Computed values

| crystal | system | theory | remark | binding energy offset of the titanium 2p3/2 photoemission peak from the substrate's own peak [eV] |
|---|---|---|---|---|
| bare TiN(100) | surface Ti atom (bonded to 5 N, and to O of the adsorbate; 0.2 Å above the adsorbate-free surface's top heavy atom) beside the adsorbed product of the step Ti(OiPr)4 → Ti(OiPr)3* + OiPr*, coverage 0.86 per nm² | PBEsol ΔSCF on r²SCAN+rVV10 geometries | its lab check passed, but had no case like this; not fully relaxed in its magnetic state; the product may have lower forms | 0.51 |
| hydroxylated anatase TiO2(001), with 4.7 terminal OH per nm² | surface Ti atom (bonded to 6 O; 1.5 Å below the adsorbate-free surface's top heavy atom) beside the adsorbed product of the step O-H* + MoO2Cl2 → O-MoO2Cl* + HCl, coverage 0.78 per nm² | PBEsol ΔSCF on r²SCAN+rVV10 geometries | its lab check passed, but had no case like this; the real surface's full reconstruction is left out; the product may have lower forms; less sure for a transition metal in a compound | -0.01 |